First-principles data

Within r²SCAN+rVV10, an unsupported (101̄0) nanosheet of 6 cation layers taken from the wurtzite polymorph of ZnO (P6_3mc) (2×1 cell, bare, doped with 1 Ga for Zn and 1 N for O per 34 Å² cell, dopants in the middle layers) (remark: not checked against measurements) is found to have a minimum Ga–N distance of 1.84 Å and a mean bond-vector change far from the dopant atoms of 0.01 Å.